Calculated properties

L-FMg₂N, ε_biax = -2% in the (110) plane by GGA-PBEsol (remark: without LO-TO splitting) => highest optical phonon frequency at Γ 592 1/cm
PdV₅ (Cmmm), uniaxial strain ∥ [001]: -1.5% by SevenNet-l3i5 (machine-learned potential) (remark: without LO-TO splitting) => highest optical phonon frequency at Γ 269 1/cm